First-principles data

Crystal  Space group  Case  Theory  Remark  Surface energy [J/m2]
YAlN2 (010)  Pna2_1  10.5 Å film  DFT-r2SCAN  -  1.56
TaRu2Fe  Fm-3m  (110) surface, 6.5 Å film  PET-OMat-S (machine-learned potential)  -  2.39
ZrCuSi (001)  Pnma  10.8 Å film  DFT-PBEsol  -  2.51
Nb6CP2  C2/m  (110) surface, 9.5 Å film  HSEsol  doubtful: it includes the strain energy of another functional's geometry  3.09
Hf2Zr2C3 (001)  P-1  5.6 Å film  r²SCAN+SOC  doubtful: it includes the strain energy of another functional's geometry  2.16
Sc2TiRu3Si3 (010)  Amm2  11.6 Å film  vdW-DF3-opt2  doubtful: it includes the strain energy of another functional's geometry  2.44
CaCo4Sn6 (001)  I-42m  9.3 Å film  DFT-r2SCAN  -  1.05
PtTe  P42/mmc  (101) surface, 13.6 Å film  DFT-PBEsol  -  0.56
Hf2Nb2CN3 (110)  P2/m  13.3 Å film  PET-OMat-S (machine-learned potential)  -  1.65
Cs2CuAuI6  I4/mmm  (100) surface, 16.1 Å film  DFT-HSE06  -  0.06
Pd5Zn2Si (100)  Pbam  13.4 Å film  HSE12s  doubtful: it includes the strain energy of another functional's geometry  1.31
KBiTe2 (11-20)  R-3m  9.0 Å film  DFT-r2SCAN  -  0.28
Hf6InN (11-20)  R-3  8.4 Å film  DFT-r2SCAN  -  2.08
Co2Pt4CuAl (010)  Cm  6.8 Å film  DFT-PBEsol  -  2.17
TlCuBiCl6 (100)  C2  13.8 Å film  DFT-r2SCAN  -  0.17
Mg4Cu2Zn (0001)  R-3m  7.0 Å film  N12  -  1.01